{"formula": "HfSnS2Te2", "sg": "Imma", "case": "-2.4% biaxial strain in the (001) plane", "xc": "PET-MAD-S 1.6 (machine-learned potential)", "strain-induced change in total energy [meV per atom]": 7.076, "average in-plane stress (σxx + σyy)/2 (tensile > 0) [GPa]": -1.803}
{"formula": "MnFeCo20Ni2", "sg": "#38", "xc": "HSE", "net spin moment [μ_B/atom]": 1.84}
{"formula": "CdSn3S4", "sg": "#166", "xc": "HSE", "computed VBM–CBM gap [eV]": 0.29}
{"formula": "Cd7BeSeTe7", "sg": "#160", "xc": "SevenNet-0 (machine-learned potential)", "lowest zone-centre optic mode frequency (negative when imaginary) [cm^-1]": 13.38}